First-principles data

SiCl4 adsorbed on amorphous HfO2 with 6.7 F per nm², coverage 0.84 per nm², intact / r2SCAN+rVV10 (remark: one small patch, and a learned potential made the glass; the surface is metastable, as it has a lower form; at best metastable, as a reacted form is lower in r2SCAN+rVV10) / shortest bond from adsorbate Cl to surface Hf 3.03 Å / largest change in Si-Cl bond length on adsorption 0.040 Å